Formula  Symmetry  Method  Remark  Result
monoclinic Sc$_2$ZnGa$_2$  C2/m  r²SCAN  -  g(E$_F$) 0.43 per eV per atom
triclinic C$_{16}$H$_{16}$Cl$_2$GaNO$_3$  P-1  r2SCAN+rVV10  -  Ga 4p orbital occupancy per atom 0.9; occupied Ga 4p band center relative to the valence band maximum -4.83 eV; C 2p orbital occupancy per atom 2.7; occupied C 2p band center relative to the valence band maximum -5.38 eV; O 2p orbital occupancy per atom 4.5; occupied O 2p band center relative to the valence band maximum -4.67 eV
Cs3LaAc2Te6  C2/m  r2SCAN+rVV10  -  electron effective mass at 2° from the normal to the ab plane 0.62 m_0; electron effective mass perpendicular to that direction 0.48 m_0
monoclinic TiGeSi  C2/c  r²SCAN  -  C$_{46}$ 0.5 GPa
hexagonal AuCN  P6mm  r2SCAN+rVV10  -  m$_e$* (DOS) 0.49 m_0; N$_C$ (300 K) 8.6e+18 cm^-3; splitting between the lowest and second-lowest conduction bands 3.76 eV; effective mass of holes 0.86 m_0; density of states effective mass of holes 6.0 m_0; 300 K effective density of valence-band states N$_V$ 3.7e+20 cm^-3
orthorhombic LiBa$_2$Cu$_3$O$_6$  Fmmm  r²SCAN  -  Ba 5p orbital occupancy per atom 5.9; occupied Ba 5p band center relative to the valence band maximum -11.73 eV; Cu 3d orbital occupancy per atom 9.2; occupied Cu 3d band center relative to the valence band maximum -3.38 eV; O 2p orbital occupancy per atom 5.2; occupied O 2p band center relative to the valence band maximum -3.16 eV
TbMoO4Cl  C2/m  HSE06  4f levels left out  calculated lowest direct bandgap 4.20 eV
orthorhombic Eu$_3$Au  Pnma  r²SCAN  -  average Bader volume of Eu 31.9 Å³; average Bader volume of Au 41.6 Å³
AgAl8  I4/mmm  r²SCAN  -  mean net atomic charge of Ag from Bader analysis -1.22 e; mean net atomic charge of Al from Bader analysis 0.15 e
orthorhombic Rb$_2$OsBr$_2$Cl$_4$  Fmmm  r2SCAN+rVV10  -  net spin moment 0.0 Bohr magnetons per atom
HfCo3Si2  P6/mmm  r²SCAN  -  unscreened plasma energy of the conduction electrons 4.95 eV; minimum Drude plasma frequency over polarization directions 2.88 eV; energy of the lowest plasmon mode 20.88 eV; absorptance averaged over the solar spectrum in the opaque limit 43 %; daylight transmittance of a 10 nm film 26 %; bandwidth of hyperbolic dispersion 0.25 eV
triclinic C$_{11}$H$_{10}$Cl$_4$N$_2$Pd  P-1  r2SCAN+rVV10  -  mean net atomic charge of N from Bader analysis -1.25 e; mean net atomic charge of H from Bader analysis 0.12 e; mean net atomic charge of Pd from Bader analysis 0.77 e; mean net atomic charge of C from Bader analysis 0.20 e; mean net atomic charge of Cl from Bader analysis -0.41 e